Simulation summary

We ran GGA-PBE on GaAlAsP (#25) (superlattice with 1/1 periodicity) and found that its hole effective mass (harmonic mean over directions) is 0.217 m₀.
When Y2GaN3 (#164) is calculated with GGA-PBEsol, the hole effective mass (harmonic mean over directions) is 0.517 m₀.
We ran PBEsol+D3(BJ) on AlGaP2 (P-4m2) (2 + 2 superlattice) and found that its hole effective mass (harmonic mean over directions) is 0.277 m₀.
We ran PBEsol+SOC on Mg2TeSe (P4/mmm) (1 + 1 superlattice) and found that its hole effective mass (harmonic mean over directions) is 0.289 m₀.
We ran rev-vdW-DF2 on SnGe3S2TeSe (#6) (superlattice with 1/1 periodicity) and found that its hole effective mass (harmonic mean over directions) is 0.565 m₀.
We ran GGA-PBE on KLiTaNbO6 (#146) (superlattice with 2/2 periodicity) (remark: doubtful) and found that its hole effective mass (harmonic mean over directions) is 1.867 m₀.
We ran rev-vdW-DF2 on Sn2Ge2SSe2Te (#6) (superlattice with 2/2 periodicity) and found that its hole effective mass (harmonic mean over directions) is 0.333 m₀.
When Cs2CdPbBr6 (P4/mmm) (2 + 2 superlattice) is calculated with r²SCAN, the hole effective mass (harmonic mean over directions) is 0.224 m₀.
We ran MS2 on BInP2 (#115) and found that its hole effective mass (harmonic mean over directions) is 0.256 m₀.
When CsCl-type cesium iodide is calculated with TPSS, the hole effective mass (harmonic mean over directions) is 0.905 m₀.
We ran GGA-PBEsol on SnPbSTe (#6) (superlattice with 1/1 periodicity) (remark: doubtful) and found that its hole effective mass (harmonic mean over directions) is 0.141 m₀.
We ran r²SCAN on HfZrO4 (Pc) (remark: doubtful) and found that its hole effective mass (harmonic mean over directions) is 2.381 m₀.
When A-type lanthana is calculated with GGA-PBEsol (remark: doubtful), the hole effective mass (harmonic mean over directions) is 1.560 m₀.
When Sc4AlInN6 (#47) (superlattice with 1/1 periodicity) is calculated with WC (remark: doubtful), the hole effective mass (harmonic mean over directions) is 0.438 m₀.
We ran DFT-LDA on BaSrCuO2Br (#166) (superlattice with 2/2 periodicity) (remark: doubtful) and found that its hole effective mass (harmonic mean over directions) is 7.949 m₀.
When SnMgSiGeN4 (#8) (superlattice with 1/1 periodicity) is calculated with GGA-PBEsol (remark: doubtful), the hole effective mass (harmonic mean over directions) is 0.610 m₀.
We ran PBE+D3(BJ) on BeBrCl (#50) (superlattice with 2/2 periodicity) and found that its hole effective mass (harmonic mean over directions) is 2.265 m₀.
When Sr2SeS (P4/nmm) (2 + 2 superlattice) is calculated with GGA-PBE, the hole effective mass (harmonic mean over directions) is 0.470 m₀.
We ran r2SCAN+D3(BJ) on SiGeS4 (#49) (superlattice with 1/1 periodicity) and found that its hole effective mass (harmonic mean over directions) is 1.760 m₀.
We ran DFT-LDA on BaSrHf2O6 (Fm-3m) (remark: doubtful) and found that its hole effective mass (harmonic mean over directions) is 1.192 m₀.
When CsRbO2 (#59) (superlattice with 1/1 periodicity) is calculated with GGA-PBEsol, the hole effective mass (harmonic mean over directions) is 2.173 m₀.
We ran GGA-PBE on BaSrCl4 (#59) (superlattice with 2/2 periodicity) (remark: doubtful) and found that its hole effective mass (harmonic mean over directions) is 1.242 m₀.
When WMoSe2S2 (#187) (superlattice with 4/4 periodicity) is calculated with GFN1-xTB (tight binding), the hole effective mass (harmonic mean over directions) is 0.754 m₀, the GH is 31.35 GPa, the Hill Young's modulus EH is 78.95 GPa, the C11 is 165.7 GPa, the C12 is 31.72 GPa and the C13 is 12.18 GPa.
We ran GGA-PBE on Tl2TeCl6 (#225) and found that its hole effective mass (harmonic mean over directions) is 5.697 m₀.